Compound; System; Method; Remark; (+1/0) charge transition level above the Si VBM [eV]
a Si dangling bond (backed by two Si and one O) near the interface of SiO2 on Si(001) (model 3); 0.8 Å into the Si from interface 2; HISS; "one site in one model; the same calculation in HSE06 failed its lab check"; 0.68